Computed values

We ran r2SCAN with a full core hole on an O atom (neighbours Ga at 1.90 Å (which has 4 O), Ga at 2.06 Å (5 O), In at 2.17 Å (5 O), In at 2.27 Å (5 O); 3.26 Å from the defect) at an O vacancy (charge +2; the missing O was bonded to 1 In, 1 Ga and 2 Zn; nearest metals Zn at 2.1 Å, Zn at 2.2 Å, Ga at 2.2 Å, In at 2.3 Å and Ga at 2.9 Å) in InGaZnO4 quenched into the amorphous state at 3 K ps⁻¹ (1 eV broadening, energy scale calibrated to ZnO's measured peak) (remark: such values missed their lab check; a learned potential made the glass) and found that its O K-edge onset energy (σ = 0.25 Mb) is 532.26 eV, its O K-edge absorption centroid position in the 528–548 eV window is 538.61 eV, its photon energy of the 1st of 3 absorption maxima at the oxygen K edge is 533.8 eV, its absorption peak position E_peak at the O K edge (peak 2 of 3) is 537.3 eV and its energy position of peak 3 of 3 in the O K-edge absorption spectrum is 545.2 eV.